Simulation summary

crystal, case, method, remark, initial-state O 1s binding-energy shift (relative to its element's mean in the defect-free film) [eV], initial-state O 1s binding-energy shift (relative to the same atom without the defect) [eV]
low-density amorphous structure of InGaZnO4 at 5.24 grams per cubic centimetre, "O atom (bonded to 2 In, 1 Ga and 1 Zn; 3.89 Å from the defect) at interstitial H (charge -1; as H on metal; nearest metals Ga at 1.6 Å, In at 2.0 Å, Ga at 2.9 Å, Ga at 3.1 Å and Ga at 3.1 Å)", r2SCAN, "not checked against measurements; a learned potential made the glass; usually not the lowest form at this charge; without the cell's charged background, about 0.2 eV higher per unit of positive charge; with the core hole its sign may differ", -0.16, -0.18